We ran EAM (force field) on Ag<sub>2</sub>AlPd<sub>2</sub> (space group I4/mmm) (remark: doubtful: it relaxed to a cell whose proportions differ from the given one's by over 8%) and found that its elastic stiffness c44 is 52.95 GPa, its Poisson's ratio (Voigt–Reuss–Hill average) is 0.358, its speed of sound (longitudinal, polycrystalline) is 4.334 km s⁻¹, its transverse sound velocity v<sub>t</sub> of the polycrystalline aggregate is 2.040 km s⁻¹ and its Debye temperature derived from elastic moduli is 271.7 K. We ran EAM (force field) on AgCo<sub>2</sub>Cu<sub>3</sub> (space group P3m1) and found that its elastic stiffness c44 is 25.20 GPa and its Poisson's ratio (Voigt–Reuss–Hill average) is 0.380. When Y6GaSn2 (space group P-62m) is calculated with SevenNet-l3i5 (machine-learned potential), the elastic stiffness c44 is 23.26 GPa, the Poisson's ratio (Voigt–Reuss–Hill average) is 0.359, the speed of sound (longitudinal, polycrystalline) is 3.917 km s⁻¹, the transverse sound velocity v<sub>t</sub> of the polycrystalline aggregate is 1.834 km s⁻¹ and the Debye temperature derived from elastic moduli is 201.5 K. When Cu<sub>9</sub>NiPt<sub>2</sub> (space group P-3m1) is calculated with SevenNet-0 (machine-learned potential), the elastic stiffness c44 is 37.46 GPa, the Poisson's ratio (Voigt–Reuss–Hill average) is 0.372, the speed of sound (longitudinal, polycrystalline) is 4.346 km s⁻¹, the transverse sound velocity v<sub>t</sub> of the polycrystalline aggregate is 1.962 km s⁻¹ and the Debye temperature derived from elastic moduli is 284.2 K. We ran MACE-MPA-0 (machine-learned potential) on AuCo<sub>3</sub>Sn<sub>2</sub> (space group P-3m1) and found that its elastic stiffness c44 is 40.26 GPa, its Poisson's ratio (Voigt–Reuss–Hill average) is 0.361, its speed of sound (longitudinal, polycrystalline) is 4.270 km s⁻¹, its transverse sound velocity v<sub>t</sub> of the polycrystalline aggregate is 1.991 km s⁻¹ and its Debye temperature derived from elastic moduli is 272.1 K. We ran PET-OMat-S (machine-learned potential) on Ge<sub>2</sub>NiTa<sub>3</sub>Zr<sub>3</sub> (space group P-62m) and found that its elastic stiffness c44 is 73.52 GPa, its largest normal-mode wavenumber at the simulation cell's Brillouin-zone center is 256.0 cm⁻¹, its Zr<sub>6</sub>NiGe<sub>2</sub>–Ta<sub>6</sub>NiGe<sub>2</sub> mixing energy (P-62m endmembers as reference) is 106.4 meV atom⁻¹, its Poisson's ratio (Voigt–Reuss–Hill average) is 0.299, its speed of sound (longitudinal, polycrystalline) is 4.894 km s⁻¹ and its transverse sound velocity v<sub>t</sub> of the polycrystalline aggregate is 2.618 km s⁻¹. We ran PET-MAD-S 1.6 (machine-learned potential) on AlBiHf<sub>2</sub>Pt<sub>2</sub> (space group I-42d) and found that its elastic stiffness c44 is 49.72 GPa, its largest normal-mode wavenumber at the simulation cell's Brillouin-zone center is 312.3 cm⁻¹, its Poisson's ratio (Voigt–Reuss–Hill average) is 0.335, its speed of sound (longitudinal, polycrystalline) is 3.884 km s⁻¹, its transverse sound velocity v<sub>t</sub> of the polycrystalline aggregate is 1.934 km s⁻¹ and its Debye temperature derived from elastic moduli is 233.7 K. We ran DFT (r2SCAN) on H<sub>2</sub>SSr<sub>2</sub> (space group P-3m1) and found that its elastic stiffness c44 is 32.83 GPa, its Poisson's ratio (Voigt–Reuss–Hill average) is 0.224, its speed of sound (longitudinal, polycrystalline) is 5.024 km s⁻¹, its transverse sound velocity v<sub>t</sub> of the polycrystalline aggregate is 2.998 km s⁻¹ and its Debye temperature derived from elastic moduli is 356.8 K. We ran DFT (PBEsol) on O<sub>8</sub>Sr<sub>6</sub>Zr (space group Fm-3m) and found that its elastic stiffness c44 is 55.84 GPa and its Poisson's ratio (Voigt–Reuss–Hill average) is 0.240. When HfPd<sub>5</sub>Sc<sub>4</sub> (space group P4/mmm) is calculated with PET-OMat-S (machine-learned potential), the elastic stiffness c44 is 43.73 GPa, the Poisson's ratio (Voigt–Reuss–Hill average) is 0.363, the speed of sound (longitudinal, polycrystalline) is 4.397 km s⁻¹, the transverse sound velocity v<sub>t</sub> of the polycrystalline aggregate is 2.040 km s⁻¹ and the Debye temperature derived from elastic moduli is 259.3 K. We ran DFT (r2SCAN) on ordered Mg<sub>0.75</sub>Zn<sub>0.25</sub>Se (space group I-42m) and found that its elastic stiffness c44 is 28.57 GPa, its largest normal-mode wavenumber at the simulation cell's Brillouin-zone center is 309.8 cm⁻¹, its Poisson's ratio (Voigt–Reuss–Hill average) is 0.334, its speed of sound (longitudinal, polycrystalline) is 4.630 km s⁻¹, its transverse sound velocity v<sub>t</sub> of the polycrystalline aggregate is 2.310 km s⁻¹ and its Debye temperature derived from elastic moduli is 262.7 K. When GeO<sub>6</sub>Ti<sub>2</sub> (space group P4<sub>2</sub>/mnm) is calculated with SevenNet-0+D3(BJ) (machine-learned potential), the elastic stiffness c44 is 100.3 GPa, the Poisson's ratio (Voigt–Reuss–Hill average) is 0.290, the speed of sound (longitudinal, polycrystalline) is 8.458 km s⁻¹, the transverse sound velocity v<sub>t</sub> of the polycrystalline aggregate is 4.602 km s⁻¹ and the Debye temperature derived from elastic moduli is 704.1 K. We ran SevenNet-0 (machine-learned potential) on Sc2N (space group R-3m) and found that its elastic stiffness c44 is 25.83 GPa, its Poisson's ratio (Voigt–Reuss–Hill average) is 0.357, its speed of sound (longitudinal, polycrystalline) is 7.843 km s⁻¹, its transverse sound velocity v<sub>t</sub> of the polycrystalline aggregate is 3.703 km s⁻¹ and its Debye temperature derived from elastic moduli is 490.2 K. We ran PET-OMat-S (machine-learned potential) on Al<sub>4</sub>CuNiRu<sub>4</sub> (space group P4/m) and found that its elastic stiffness c44 is 125.1 GPa, its largest normal-mode wavenumber at the simulation cell's Brillouin-zone center is 365.7 cm⁻¹, its CuAl<sub>2</sub>Ru<sub>2</sub>–NiAl<sub>2</sub>Ru<sub>2</sub> mixing energy (P4/m endmembers as reference) is -1.135 meV atom⁻¹, its Poisson's ratio (Voigt–Reuss–Hill average) is 0.290, its speed of sound (longitudinal, polycrystalline) is 6.170 km s⁻¹ and its transverse sound velocity v<sub>t</sub> of the polycrystalline aggregate is 3.353 km s⁻¹. We ran MACE-MPA-0 (machine-learned potential) on CaCo<sub>2</sub>PSi (space group I4mm) and found that its elastic stiffness c44 is 73.39 GPa, its Poisson's ratio (Voigt–Reuss–Hill average) is 0.207, its speed of sound (longitudinal, polycrystalline) is 5.947 km s⁻¹, its transverse sound velocity v<sub>t</sub> of the polycrystalline aggregate is 3.614 km s⁻¹ and its Debye temperature derived from elastic moduli is 484.4 K. When Ba<sub>3</sub>Mg<sub>2</sub>Zn (space group P4/mmm) is calculated with MACE-MPA-0 (machine-learned potential), the elastic stiffness c44 is 18.67 GPa, the Poisson's ratio (Voigt–Reuss–Hill average) is 0.208, the speed of sound (longitudinal, polycrystalline) is 3.175 km s⁻¹, the transverse sound velocity v<sub>t</sub> of the polycrystalline aggregate is 1.929 km s⁻¹ and the Debye temperature derived from elastic moduli is 187.8 K.